{"compound": "Ru2IrCuAl2", "space_group": "P4/mmm", "method": "LDA", "density of states within about 0.2 eV of the Fermi energy [states/eV per atom]": 0.995}
{"compound": "TaPd", "space_group": "P4/mmm, tetragonal", "system": "(110) slab, 11.8-Å-thick slab", "method": "r2SCAN+SOC", "density of states within about 0.2 eV of the Fermi energy [states/eV per atom]": 0.878}
{"compound": "Hf₄MoGe₃", "space_group": "I4/mcm, tetragonal", "system": "(101) slab, 11.7-Å-thick slab", "method": "OFR2", "density of states within about 0.2 eV of the Fermi energy [states/eV per atom]": 0.632}
{"compound": "Fe4Rh5Zn", "space_group": "P4/mmm", "method": "r²SCAN", "density of states within about 0.2 eV of the Fermi energy [states/eV per atom]": 0.469, "spin polarization near EF [%]": -67.62, "largest on-site spin moment [μ_B]": 3.467}
{"compound": "Sc₄IrNi₂", "space_group": "R-3m, rhombohedral", "method": "mBEEF", "density of states within about 0.2 eV of the Fermi energy [states/eV per atom]": 0.473}
{"compound": "V₈Ru", "space_group": "I4/mmm, tetragonal", "system": "(101) slab, 11.2-Å-thick slab", "method": "r²SCAN", "density of states within about 0.2 eV of the Fermi energy [states/eV per atom]": 1.183}
{"compound": "Bi3Se4", "space_group": "R-3m", "system": "sheet, 1 layer", "method": "r2SCAN+D3(BJ)", "density of states within about 0.2 eV of the Fermi energy [states/eV per atom]": 0.336}
{"compound": "PtPd", "space_group": "P-6m2, hexagonal", "system": "(11-20) slab, 6.8-Å-thick slab", "method": "HSE06", "remark": "doubtful", "density of states within about 0.2 eV of the Fermi energy [states/eV per atom]": 1.015}
{"compound": "TiPt₂", "space_group": "Immm, orthorhombic", "system": "(010) slab, 7.5-Å-thick slab", "method": "r²SCAN", "density of states within about 0.2 eV of the Fermi energy [states/eV per atom]": 1.031}
{"compound": "Ru₅Pt", "space_group": "P-6m2, hexagonal", "system": "(11-20) slab, 5.4-Å-thick slab", "method": "LDA", "density of states within about 0.2 eV of the Fermi energy [states/eV per atom]": 1.447}
{"compound": "Ta₂Fe₃Ga", "space_group": "P6₃/mmc, hexagonal", "system": "(10-10) slab, 4.2-Å-thick slab", "method": "PBEsol", "density of states within about 0.2 eV of the Fermi energy [states/eV per atom]": 1.332, "spin polarization near EF [%]": -16.52, "largest on-site spin moment [μ_B]": 2.171}
{"compound": "YB₂C₂", "space_group": "I4/mcm, tetragonal", "system": "(101) slab, 8.5-Å-thick slab", "method": "HSE06", "density of states within about 0.2 eV of the Fermi energy [states/eV per atom]": 0.137}
{"compound": "MgZr4Cu", "space_group": "P4/mmm", "method": "HISS", "density of states within about 0.2 eV of the Fermi energy [states/eV per atom]": 0.560}
{"compound": "Ti₃RuZn₂", "space_group": "P4/mmm, tetragonal", "system": "(101) slab, 8.8-Å-thick slab", "method": "WC", "density of states within about 0.2 eV of the Fermi energy [states/eV per atom]": 0.888}
{"compound": "MgZr₂Pt", "space_group": "P4mm, tetragonal", "system": "(110) slab, 11.7-Å-thick slab", "method": "HSE06", "density of states within about 0.2 eV of the Fermi energy [states/eV per atom]": 0.519}
{"compound": "InPd4Sb3", "space_group": "Imm2", "method": "MS-B86bl", "density of states within about 0.2 eV of the Fermi energy [states/eV per atom]": 0.442}
{"compound": "Ni₃Te₂Se₄", "space_group": "C2/m, monoclinic", "system": "(110) slab, 14.4-Å-thick slab", "method": "HSEsol", "density of states within about 0.2 eV of the Fermi energy [states/eV per atom]": 0.443}
{"compound": "HfAuZn4", "space_group": "P6/mmm", "system": "(11-20) surface, 6.4 Å film", "method": "HISS", "density of states within about 0.2 eV of the Fermi energy [states/eV per atom]": 0.332}
{"compound": "FePtCu", "space_group": "Imm2", "method": "PBEsol", "density of states within about 0.2 eV of the Fermi energy [states/eV per atom]": 0.583, "⟨vF⟩ [10⁵ m/s]": 4.480, "spin polarization near EF [%]": -44.22, "largest on-site spin moment [μ_B]": 2.902}
{"compound": "TaVB₄", "space_group": "P6/mmm, hexagonal", "method": "r2SCAN+D3(BJ)-ATM+SOC", "density of states within about 0.2 eV of the Fermi energy [states/eV per atom]": 0.370}
{"compound": "Ba₃Ca", "space_group": "P4/mmm, tetragonal", "system": "(110) slab, 10.1-Å-thick slab", "method": "TM", "density of states within about 0.2 eV of the Fermi energy [states/eV per atom]": 1.645}
{"compound": "Mg₃Ir₂RhIn₃", "space_group": "P-62m, hexagonal", "method": "LDA", "density of states within about 0.2 eV of the Fermi energy [states/eV per atom]": 0.403}
{"compound": "CoIn₂", "system": "thin (101)-oriented layer, approx. thickness 8 Å, Ni instead of the outermost Co", "method": "r²SCAN", "remark": "doubtful: the cells may be in different spin or electronic states, so their differences needn't come from the stated change", "density of states within about 0.2 eV of the Fermi energy [states/eV per atom]": 0.682}
{"compound": "YZrZn₂", "space_group": "Fm-3m, cubic", "system": "(110) slab, 9.6-Å-thick slab", "method": "PBEsol", "density of states within about 0.2 eV of the Fermi energy [states/eV per atom]": 1.042}